Calculations on the V_Ba^× defect in Al2 Ba1 Mg1 Si1 [No. 44] (25 atoms per supercell) with HISS yield a DOS within ~0.4 eV of E_F of 0.221 states/eV per atom.

With vdW-DF2, we obtain for the V_Sn^× defect in cubic UNi2Sn (32 atoms per supercell) (remark: doubtful: the run may have ended in a false, metastable or unconverged electronic or spin state) a DOS within ~0.4 eV of E_F of 1.657 states/eV per atom, a spin polarization near the Fermi level of 9.80 %, a net spin magnetic moment per cell of 3.09 μB and a largest atomic spin magnetic moment of 1.602 μB.

With optPBE-vdW, we obtain for the V_Y^× defect in Ga2 Mg3 Pt1 Y3 [No. 157] (27 atoms per supercell) a DOS within ~0.4 eV of E_F of 0.779 states/eV per atom.

With HSE06, we obtain for the Mg_Sr defect in Ba1 Pt1 Sr1 Zn1 [No. 160] (1-in-7 replacement) a DOS within ~0.4 eV of E_F of 0.572 states/eV per atom.